Computed values

LDA predicts that tetragonal HfO₆Pb₂Ti (P4mm) (remark: without LO-TO splitting) has a highest Γ-point phonon frequency of 787 1/cm.
GGA-PBEsol gives rhombohedral LiNbS₃ (R3c) a calculated bandgap of 0.6 eV.
GGA-PBEsol predicts that cubic Ba₂O₆SnTi (Fm3̄m) has a density of 6.706 g/cm3, a mean nearest-neighbor separation of 2.165 Å, a unit-cell parameter a of 8.104 Å and a Ba-site bond length averaged over the 12 nearest neighbours of 2.865 Å.
LDA predicts that CrGa4 (C2/m) (+1% biaxial strain in the (001) plane) has a calculated bandgap of 0.0 eV.
Stillinger-Weber (force field) predicts that trigonal Hg₆S₂SeTe₃ (P31m) has a bulk elastic modulus of 49 GPa.
GGA-PBEsol gives orthorhombic HfN₃TiZr (Imm2) (biaxially strained by +1.5% in the (001) plane) a maximum first-shell bond length around zirconium of 2.279 Å and a strain perpendicular to the (001) plane of -1.011 %.
GGA-PBE predicts that orthorhombic BCoTa (Pmmn) has a calculated lowest unoccupied minus highest occupied band energy on the Brillouin-zone sampling grid (can exceed the band gap, 0 if smaller than 0.1 eV) of 0.00 eV.
GGA-PBEsol predicts that orthorhombic CuMgZn (Imma) (biaxially strained by -1.6% in the (001) plane) has a V/N of 14 Å^3/atom.